DFT results

PBEsol ΔSCF on r2SCAN+rVV10 geometries predicts that a surface Ru atom (bonded to 6 Al and 4 Ru, and to Cl of the adsorbate; 0.1 Å above the adsorbate-free surface's top heavy atom; one of 2 alike) beside reacted SiH2Cl2 (split into ClSi (on Ru), 2 × H (on Ru) and Cl (on Al and Ru)) on clean (110)-oriented RuAl surface (coverage 1.00 per nm²) (remark: its lab check passed, but had no case like this; other products may be lower) has a core-level Ru 3d5/2 binding-energy shift (relative to the substrate's own line) of 0.02 eV.